First-principles data

NaDySe2 (R-3m), N on Se's site, in the growth that favours it most by r2SCAN+rVV10 with HSE06 band edges (remark: further charges may be stable) -> formation energy with the Fermi level at midgap 1.33 eV
CdOHCl (P63mc, hexagonal), (10-10) slab, terminated by a half layer of O2H2 over CdCl by r2SCAN+rVV10 -> Δz of surface O (positive away from the slab center) -0.29 angstrom, Δz of surface H (positive away from the slab center) -0.04 angstrom